{"compound": "Al substituting for Ir at the asymmetric 52.2° grain boundary (3 -4 0)/(2 -11 10) (Σ75) in CsCl-type IrAl", "system": "lowest arrangement found, 5.95 antisite atoms per nm²", "method": "r2SCAN + Landauer transport", "remark": "this method missed its lab check on pure metals' clean boundaries; includes any change in the boundary's own structure; a lower structure may exist; may not be converged", "added area-specific resistance vs. the undoped boundary [fΩ m²]": 5.87}
{"compound": "Mg adatom on freestanding h-BN monolayer with one missing hexagonal ring (six atoms)", "system": "relaxed adsorbed position, 66 atoms per periodic cell of the sheet", "method": "HSE06+rVV10 on r2SCAN+rVV10 geometries", "highest occupied molecular orbital (HOMO) energy with respect to the vacuum on the atom's side of the sheet [eV]": -5.80, "lowest unoccupied level relative to vacuum on the atom side [eV]": -3.39}
{"compound": "gallium zinc oxide (amorphous, 2 Ga per 1 Zn)", "system": "O atom (neighbours Ga at 1.85 Å (which has 5 O), Ga at 1.90 Å (4 O), Ga at 1.93 Å (3 O); 3.27 Å from the defect) at an O vacancy (charge +1; the missing O was bonded to 3 Ga; nearest metals Ga at 1.7 Å, Ga at 2.4 Å, Zn at 3.3 Å, Zn at 3.4 Å and Ga at 3.5 Å)", "method": "LAK on r2SCAN geometries", "remark": "not checked against measurements; a learned potential made the glass; this form is never the stable one in HSE06", "one-third of the trace of the ¹⁷O hyperfine tensor [MHz]": -64.1, "smallest-magnitude principal value of the ¹⁷O hyperfine tensor [MHz]": -53.8, "intermediate-magnitude principal value of the ¹⁷O hyperfine tensor [MHz]": -53.9, "¹⁷O hyperfine tensor eigenvalue of greatest magnitude [MHz]": -84.7}
{"compound": "Ge(100)-p(2×2) (bare surface, buckled dimers)", "system": "reaction Ge2H6 → GeH2(GeH3)* + H*, 1.28 nm² supercell, gas pressure 10 Pa", "method": "transition-state theory on HSE06-D3(BJ)//r2SCAN+rVV10", "remark": "r2SCAN+rVV10 missed its lab check on sticking probabilities; a lower path may exist; with estimated vibrations", "activation energy of the reaction from the adsorbed state, from the local Arrhenius slope at 250 °C [eV]": 0.63, "common logarithm of the forward reaction rate coefficient (per second, from the adsorbed state) at 250 °C": 8.1, "base-10 logarithm of the reverse rate coefficient in s⁻¹ at 250 °C": -2.4, "log10 of the forward turnover frequency in s⁻¹ at 250 °C, neglecting the reverse reaction": 3.2}
{"compound": "polar orthorhombic (Pca21) ZrO2 with Te on 3.12% of the cation sites", "system": "stress-free, one quasi-random Zr31TeO64 cell", "method": "r2SCAN meta-GGA", "⟨ε^S⟩, static relative permittivity": 26.4, "static k value along the long a-axis at fixed strain": 23.2, "strain-clamped static dielectric constant εbb": 28.6, "εcc(0) at fixed strain, c being the polar axis": 27.4}
{"compound": "ligand-exchange pathway from MoO2I2 + SiH2Cl2 to MoO2ClI + SiH2ClI in the gas phase", "method": "CCSD(T)//ωB97X-D3(BJ)", "remark": "not checked against measurements; its basis overbinds saddles with such heavy atoms, so the barrier is probably too low", "activation enthalpy ΔH‡ at 298 K for the singlet pathway from isolated reactants [kJ/mol]": 105.0}
{"compound": "amorphous InGaZnO_x (In/Ga/Zn molar ratio 3/1/2)", "system": "Ga atom (bonded to 4 O at 1.83 to 1.86 Å), no defects, quench #1", "method": "HSE06 on r2SCAN geometries", "remark": "such values missed their lab check; a learned potential made the glass", "⁷¹Ga C_Q [MHz]": -11.5}
{"compound": "isolated neutral Rh–In diatomic system", "system": "state: lowest found, energy reference: free atoms", "method": "scalar-relativistic PBE0", "remark": "not checked against measurements", "interatomic potential at 0.35 Å [eV]": 8582.5, "interatomic potential at 0.4 Å [eV]": 5897.3, "interatomic potential at 0.45 Å [eV]": 4238.2, "interatomic potential at 0.5 Å [eV]": 3145.4, "interatomic potential at 0.6 Å [eV]": 1796.3, "interatomic potential at 0.7 Å [eV]": 1024.8}
{"compound": "bare Cu(100) substrate", "system": "ordered monolayer of the carboxylic acid C7H6O2 (R-COOH → RCOO* + ½ H2, R = phenyl), 4.51 molecules/nm², 2 per cell", "method": "rev-vdW-DF2", "average number of bonds formed with the substrate [per molecule]": 3, "average adsorbate–substrate bond length d(O–Cu) [Å]": 2.08}
{"compound": "hydrogen interstitial in low-density a-InGaZnO4 with a density of 4.75 g cm⁻³", "system": "charge state +1, OH group bound to Ga (1.92 Å) and In (2.15 Å) through O, H···O distance to the next O 2.43 Å", "method": "r2SCAN meta-GGA", "remark": "a learned potential made the glass; this method's wavenumbers just missed their lab check", "harmonic O-H stretching frequency [cm⁻¹]": 3630, "O-H bond length [Å]": 0.973, "Bader net charge on hydrogen [e]": 0.63}
{"compound": "0.25 ML O(hcp)/Ru(0001)-(2×2)", "system": "surface Ru atom (bonded to 9 Ru, and to N of the adsorbate; 1.2 Å below the adsorbate-free surface's top heavy atom) beside intact adsorbed NH2, adsorption density 0.99 nm⁻²", "method": "RPBE ΔSCF on r2SCAN+rVV10 geometries", "Fermi-referenced Ru 3d5/2 XPS binding energy calibrated to a single measured peak [eV]": 279.77, "ruthenium 3d5/2 core-electron binding energy shift (ΔCEBE) from the same level in the substrate [eV]": -0.23}
{"compound": "Al7BN8", "space_group": "Cm", "system": "Mo on B's site, an ordered alloy, in the growth that favours it most, with chemical potentials relative to the elements of 0 eV for Mo and -1.66 eV for B", "method": "r2SCAN with HSE06 band edges", "remark": "the host itself is unstable; the chemical potentials are unsure; not checked against measurements", "formation energy in the +2 charge state with the Fermi level at the valence band maximum [eV]": -4.29, "formation energy in the +1 charge state with the Fermi level at the valence band maximum [eV]": -2.74, "formation energy in the 0 charge state with the Fermi level at the valence band maximum [eV]": 0.71, "formation energy in the -1 charge state with the Fermi level at the valence band maximum [eV]": 4.63, "formation energy in the -2 charge state with the Fermi level at the valence band maximum [eV]": 9.88, "formation energy in the -3 charge state with the Fermi level at the valence band maximum [eV]": 15.25}
{"compound": "adsorbate-free W(110)", "system": "N atom (bonded to 3 W of the surface) of reacted NF3 (split into N (on W) and 3 × F (on W)), adsorption density 0.88 nm⁻²", "method": "RPBE ΔSCF on r2SCAN+rVV10 geometries", "remark": "not checked against measurements; other products may be lower", "N 1s CLS relative to N coordinated to 3 F in an isolated NF3 molecule, with the pre-adsorption surface work function added [eV]": -12.82}
{"compound": "rock salt mercury telluride", "system": "r2SCAN-relaxed structure", "method": "r2SCAN with spin–orbit coupling", "remark": "without dispersion, so weakly bound layers or chains may lie too far apart; the lattice has imaginary phonons at 295 K in one or more functionals", "G/A (ballistic) across (001) [×10¹⁵ S/m²]": 0.548, "G/A (ballistic) across (110) [×10¹⁵ S/m²]": 0.605, "G/A (ballistic) across (111) [×10¹⁵ S/m²]": 0.621}
{"compound": "amorphous Al2O3 with 7.2 OH per nm²", "system": "reaction O-H* + MoO2Cl2 → O-MoO2Cl* + HCl at a full inhibitor layer of butyl(dimethylamino)dimethylsilane (bound by SiMe2(nBu)(NMe2) + H* → SiC6H15* + C2H7N; 2.7 per nm²), 1.11 nm² cell, gas at 10 Pa", "method": "transition-state theory on ωB97M-V//r2SCAN+rVV10", "remark": "not checked against measurements; one patch of a glass that a learned potential made; the slab has a lower form; with estimated vibrations", "activation energy of the reaction from the adsorbed state, from the local Arrhenius slope at 400 °C [eV]": 1.47, "common logarithm of the forward reaction rate coefficient (per second, from the adsorbed state) at 400 °C": 0.4, "base-10 logarithm of the reverse rate coefficient in s⁻¹ at 400 °C": 10.8, "log10 γ (γ = reaction probability per collision) at 400 °C": -13.4}
{"compound": "reaction RhCp(CO)2* + O* → Rh(cyclo[CCHCHCHCH])(CO)2* + OH* on Rh(111) precovered with 5.1 O per nm²", "system": "cell cross-section 1.57 nm^2", "method": "rev-vdW-DF2", "remark": "this method missed its lab check on clean surfaces' barriers; the clean surface's cell may differ in width; it binds differently on the clean surface", "change in transition-state energy from the clean surface, with both energies relative to the gas [eV]": 1.60}
{"compound": "anatase titanium dioxide", "system": "Cr replacing Ti (CrTi)", "method": "r2SCAN with HSE06 band edges", "remark": "such peaks were too low in GaN; this method missed its lab check on levels", "vertical emission energy for radiative electron capture by the +1 state [eV]": 1.32}
{"compound": "gaseous benzotriazole", "system": "N atom (bonded to H, C and N), isolated molecule", "method": "r2SCAN on r2SCAN+rVV10 geometries", "N Bader charge (ground state) [e]": -0.89, "Bader atomic charge q(N) in the core-hole final state, hole charge counted [e]": -0.93}
{"compound": "H absorbed interstitially just under the (110) surface of Mo", "system": "most favorable subsurface site in the 2.15–4.3 Å depth range for the most weakly adsorbed atom at a coverage of 10.7 H atoms per nm² (6 per supercell), the rest left on the surface", "method": "RPBE on rescaled rev-vdW-DF2 geometries", "remark": "the same calculation in rev-vdW-DF2 missed its lab check on pure metals", "energy relative to the H adatom [eV]": 1.22}
{"compound": "(110)-oriented γ-TiAl with Al(CH3CH(CH2)CH3)2I adsorbed on its Al-terminated surface", "method": "RPBE//rev-vdW-DF2", "remark": "the same calculation in rev-vdW-DF2 missed its lab check; some starts fell apart, so it may be short-lived", "adsorption energy (negative values indicate binding) [eV]": -0.07, "formation energy referenced to solid Al and gas-phase CH4, HI and H2 [eV]": 5.27}
{"compound": "(2×1)-reconstructed Si0.5Ge0.5(100) surface with each dimer atom terminated by one chlorine atom", "system": "etch step (*Ge)(*Si)GeCl2 + Cl2(g) → (*Si)GeCl3 + *GeCl (Cl2 breaking the Ge-Ge back bond; once the site has reacted with 1 Cl2), at the Ge that starts bonded to Cl at 2.18, Cl at 2.27, Si at 2.44 and Ge at 2.52 Å, whose 2.52 Å bond breaks, 1.22 nm² cell", "method": "r2SCAN+rVV10", "remark": "includes the strain of a crowded layer; one random arrangement of the alloy", "Ge-Cl distance at the transition state (a bond that the reaction forms, shorter of two) [Å]": 2.99, "Ge-Cl distance at the transition state (a bond that the reaction forms, longer of two) [Å]": 4.46, "scissile Cl–Cl bond length in the transition-state geometry [Å]": 2.09, "scissile Ge–Ge bond length in the transition-state geometry [Å]": 2.73}
{"compound": "bare TiN(100) surface", "system": "inhibitor layer of 1-hexyne (bound by BuCCH → C6H9* + ½ H2), simulation cell cross-section 1.78 nm²", "method": "RPBE//r2SCAN+rVV10", "remark": "r2SCAN+rVV10 missed its lab check on layers' densities and losses; its electronic state is in doubt", "ΔE per molecule added, θ = 3.9 → 4.5 nm⁻² [eV]": 1.04, "ΔE per molecule added, θ = 4.5 → 5 nm⁻² [eV]": -0.53}
{"compound": "gaseous Hf(NH2)(NMe2)3⁺", "system": "doublet, cation of: amidotris(dimethylamido)hafnium", "method": "ωB97X-D3(BJ)", "net atomic charge of hafnium in the Hirshfeld scheme [e]": 0.78, "Hirshfeld charge on the NH2 ligand [e]": -0.13, "Hirshfeld charge of the most electron-rich dimethylamido ligand [e]": -0.02, "highest net Hirshfeld charge of any dimethylamide ligand [e]": 0.39, "Hirshfeld spin population on the Hf atom": -0.01, "Hirshfeld spin population of the amido group": 0.00}
{"compound": "first transition state in the aqueous cleavage of the Si-Si bond of Si(SiH3)2(OH)-SiH3 (a cluster model of silicon) by F⁻", "system": "4 further explicit waters, etchant at 1 mol/L, associative path; at this point: Si-F forms", "method": "ωB97M-V/SMD//B3LYP-D4", "Wiberg bond index of the Si–Si bond to the leaving group": 0.95, "IAO charge on the central Si atom [e]": 0.61, "IAO charge on the leaving Si [e]": 0.38, "Wiberg index of the developing Si···F bond": 0.14}
{"compound": "gaseous MnCl(CO)4⁺", "system": "sextet, cation of: tetracarbonylchloromanganese", "method": "ωB97X-D3(BJ)", "net atomic charge of manganese in the Hirshfeld scheme [e]": 0.38, "net atomic charge of chlorine in the Hirshfeld scheme [e]": -0.23, "minimum Hirshfeld charge on a single CO ligand [e]": 0.19, "highest net charge on an individual carbonyl ligand from Hirshfeld population analysis [e]": 0.23, "Hirshfeld spin population on the Mn atom": 4.53, "Hirshfeld spin population on the Cl atom": 0.21}
{"compound": "amorphous HfO2 capacitor with TiN(001) electrodes", "system": "N atom (bonded to 1 Al at 2.06 Å and 4 Ti at 2.08 to 2.16 Å; bonded to the added Al; in the electrode's outer plane) at Al on Ti's site (0.3 Å outside the electrode's outer plane) in a stack", "method": "r2SCAN meta-GGA", "remark": "one small model of the interface; the stack has a lower, rebuilt form", "N Bader charge (ground state) [e]": -1.85}
{"compound": "gaseous B2Cl4", "system": "name: diboron tetrachloride", "method": "B2GP-PLYP-D3(BJ)//ωB97X-D3(BJ)", "remark": "not checked against measurements", "vertical electron affinity EA_v [eV]": 0.20, "anion VDE [eV]": 2.21}
{"compound": "an extra F atom in amorphous Mo2C", "system": "mean over cells, without zero-point energy", "method": "PBEsol on rescaled r2SCAN geometries", "remark": "not checked against measurements; an unconverged hop may be higher; for H in metallic glasses such barriers are mostly above the measured ones; a learned potential made the glass", "permeation activation energy EP per atom with respect to F2 gas [eV]": 0.53}
{"compound": "CCHCHCHCCHO on Ir(211)", "method": "rev-vdW-DF2", "q_Bader(ads) [e]": -0.84, "ΔΦ upon adsorption (1 adsorbate per 1.09 nm²) [eV]": -0.76, "wavenumber of the stiffest harmonic adsorbate mode [cm⁻¹]": 3046}
{"compound": "O vacancy with added N near the amorphous Al2O3/amorphous InGaZnO4 interface", "system": "1.6 Å deep in a-InGaZnO4, measured from interface 2", "method": "r2SCAN meta-GGA", "remark": "one site in one model; the glass itself may hold the carrier; includes a wider rearrangement of the stack; an unsure charge correction; the same calculation in HSE06 missed its lab check", "(+4/+3) charge transition level above the a-InGaZnO4 VBM [eV]": 0.30, "(+3/0) charge transition level above the a-InGaZnO4 VBM [eV]": 0.82, "(+3/-1) charge transition level above the a-InGaZnO4 VBM [eV]": 0.82}
{"compound": "NbPSe", "space_group": "Immm, #71", "system": "r2SCAN-optimized geometry with lattice parameters a < b < c", "method": "HSE06 + Boltzmann transport with a constant relaxation time", "remark": "the same calculation in r2SCAN missed its lab check on Hall coefficients for a constant mean free path; a component's sign depends on the scattering that is assumed; so anisotropic that a polycrystal's value can lie far from the mean", "ordinary low-field Hall coefficient RH for B ∥ a at 295 K (negative for electrons) [×10⁻¹⁰ m³/C]": 4.30, "ordinary Hall effect (OHE) coefficient in a weak b-axis magnetic field at 295 K (negative for electrons) [×10⁻¹⁰ m³/C]": -4.25, "RH (ordinary, B → 0, B ∥ c, T = 295 K, negative if electron-like) [×10⁻¹⁰ m³/C]": -2.45, "directionally averaged low-field Hall coefficient R0 at T = 295 K [×10⁻¹⁰ m³/C]": -0.799}
{"compound": "β-gallium oxide", "system": "N interstitial (N_i), charge 0, spin 1/2, about C1 symmetry, nucleus: O with 1 N at 1.32 Å and 1 Ga at 1.90 Å, 1.32 Å from the atom with the most spin", "method": "r2SCAN on HSE06 geometries", "remark": "the sign means little, as η is near 1", "¹⁷O quadrupole coupling constant [MHz]": 10.8}